DFT results

Within r²SCAN+rVV10, tetragonal P42/nmc ZrO2 with Gd substituting 6.25% of the cation sites and charge-compensating vacancies on 1.56% of the O sites (clamped to the polar phase's (001) plane at +1% biaxial strain, in its own lowest orientation, one quasi-random Zr30Gd2O63 cell) is found to have a crystal volume per cation-sublattice site of 34.76 Å3 and an average biaxial film stress σf (compressive negative) of 5.4 GPa.
Within transition-state theory on rev-vdW-DF2//r²SCAN+rVV10, the reaction Si-H* + Si2Cl6 → Si-Si(SiCl3)Cl2* + HCl (ligand exchange on a hydrogen-ended surface; SiCl3 = trichlorosilyl) on Si(111):H (one H per top-layer Si) (1.15 nm² cell) (remark: not checked against measurements) is found to have a log10(r/s⁻¹) per free site from the gas at 1 Torr and 100 °C of -24.1, a log10(r/s⁻¹) per free site from the gas at 1 Torr and 200 °C of -18.9, a log10(r/s⁻¹) per free site from the gas at 1 Torr and 300 °C of -15.4, a log10(r/s⁻¹) per free site from the gas at 1 Torr and 400 °C of -13.0, a common logarithm of the rate coefficient in s⁻¹ for reaction from the adsorbed state at T = 100 °C of -16.3 and a common logarithm of the rate coefficient in s⁻¹ for reaction from the adsorbed state at T = 200 °C of -10.2.
B-Gd co-doped wurtzite AlN with 16.7% B and 16.7% Gd on the cation sites (stress-free, one quasi-random Al32B8Gd8N48 cell) was studied in r²SCAN+rVV10, where its static dielectric constant in the c-plane, strain-clamped equals 11.01 and its low-frequency dielectric constant for E ∥ c, clamped cell equals 13.40.
Sr on Zn's site in wurtzite ZnO in P63mc was studied in DD-RSH-CAM (remark: a charge may not be stable; the host's gap may be too wide), where its E(0/+2) - E_VBM equals 0.16 eV and its E_CBM - E(0/+2) equals 3.78 eV.
A Mn_Si center in β-Si3N4 in No. 176 (net spin 4 μB at charge -1 and 5 μB at charge -2) was studied in DD-r²SCAN (remark: such barriers missed their lab check, and real ones can be far lower), where its Marcus-theory energy barrier to electron capture, initial charge -1 equals 2.41 eV and its Marcus barrier for hole capture in charge state -2 equals 1.65 eV.
Within ωB97M-V//ωB97X-D3(BJ), the gas-phase reaction e + SiBr2I → SiBrI + Br⁺ + 2e (remark: not checked against measurements) is found to have a thermochemical reaction threshold ΔE(0 K) of 13.77 eV.
Within r²SCAN+rVV10, tricarbonyl(1,3-cyclohexadiene)ruthenium adsorbed on α-cristobalite SiO2(101) with 4.9 single silanols per nm² (coverage 0.61 per nm², intact) is found to have a surface distortion energy of 0.12 eV, a ΔE_def of the adsorbate of 0.02 eV, an interaction energy of the deformed adsorbate and surface of -0.82 eV and a non-local dispersion part of the adsorption energy of -0.41 eV.
the gas-phase dissociative ionization e⁻ + ZrCl(OEt) → ZrCl⁺ + OEt + 2 e⁻ was studied in r²SCAN-D4//ωB97X-D3(BJ) (remark: not checked against measurements; a ground state's spin is unsure; a structure keeps a stray imaginary mode), where its thermochemical reaction threshold ΔE(0 K) equals 11.64 eV.
Within r²SCAN-D4//ωB97X-D3(BJ), the gas-phase dissociative electron attachment e⁻ + TeHCl → TeH + Cl⁻ (remark: not checked against measurements) is found to have a thermochemical reaction threshold ΔE(0 K) of -1.08 eV.
Within r²SCAN on PBEsol geometries, amorphous YSi (melt-quenched) (remark: a learned potential made the glass) is found to have a density of states at the Fermi level of 0.54 states/(eV atom) and an energy above the Cmcm crystal of 0.275 eV/atom.
gaseous [CdEt2]2 was studied in PBE0-D3(BJ), where its magnitude of the dipole moment equals 0.06 D, its energy of the highest-lying occupied molecular orbital equals -6.32 eV, its calculated energy difference between the LUMO and the HOMO equals 5.52 eV, its zero point energy equals 677.3 kJ/mol, its standard absolute molar entropy, 298 K equals 585 J/(mol K) and its harmonic frequency of the strongest IR band equals 3019 cm-1.
Ge in place of one W atom 5.1 Å below the Si-terminated tetragonal WSi2(112) surface was studied in r²SCAN+rVV10 on rescaled rev-vdW-DF2 geometries (remark: the same calculation in rev-vdW-DF2 missed its lab check on pure metals), where its Ge_W defect formation energy with chemical potentials from solid Ge and solid W equals 4.51 eV.
Within optB88-vdW//rev-vdW-DF2, CH2CO adsorbed on the Ru (0001) facet (remark: the same calculation in rev-vdW-DF2 missed its lab check) is found to have an adsorption energy E_ads (negative = bound) of -2.00 eV and a formation energy referenced to gas-phase CH4, H2O and H2 of 1.78 eV.
Within HSE06 on r²SCAN geometries, the metal atom (of those within 4 Å) whose 1s level changes most at interstitial H (charge +1) in InGaZnO4 in the amorphous state (remark: such values missed their lab check; a learned potential made the glass; some sites include a lasting rearrangement of the glass) is found to have an average magnitude of C_Q(⁷¹Ga) over 25 such Ga sites of 18.1 MHz, a lower end of the range of unsigned ⁷¹Ga quadrupole couplings C_Q at 25 such gallium sites of 9.4 MHz, an upper end of the range of unsigned ⁷¹Ga quadrupole couplings C_Q at 25 such gallium sites of 31.1 MHz, a 1σ spread in the absolute ⁷¹Ga quadrupole coupling constant C_Q across 25 sites where the atom is Ga of 5.4 MHz, a size of the quadrupole coupling C_Q of ⁷¹Ga (mean over the 17 sites where it's bonded to 4 O) of 18.2 MHz and a size of the quadrupole coupling C_Q of ⁷¹Ga (mean over the 8 sites where it's bonded to 5 O) of 17.7 MHz.
an O vacancy holding two H in amorphous In-Zn oxide (In:Zn = 2:1) (8 sampled sites that can trap electrons, Fermi level at the conduction band minimum) was studied in DFT (r2SCAN) (remark: a learned potential made the glass; not checked against measurements), where its fraction of sites with stable charge state +2 equals 100 %.
the gas-phase reaction GaMe2Cl + NH3 → GaMeCl(NH2) + CH4 was studied in ωB97M(2)//PBE0-D3(BJ) (remark: not checked against measurements; the barrier from the reactants' complex may be much higher), where its one-step enthalpic barrier at 298 K, measured from the isolated reactants equals 84.8 kJ/mol.